Simulation summary

niobium gallium germanide (NbGaGe) (Cmcm, no. 63)
functional: BEEF-vdW
net spin moment: 0.00 μB per atom

As2 Cd1 In2 Mg1 Te2 (Pmn2<sub>1</sub>, no. 31), neutral missing Cd atom (VCd)
functional: r2SCAN
ΔM<sub>tot</sub> per vacancy: 0.00 Bohr magnetons